At the optPBE-vdW level, silicon on the arsenic site (site 1 of 6) in monoclinic In$_{2}$Ga$_{5}$PAs$_{6}$ in Cm (1 out of 18) shows a calculated highest occupied to lowest unoccupied eigenvalue gap of 0.000 eV.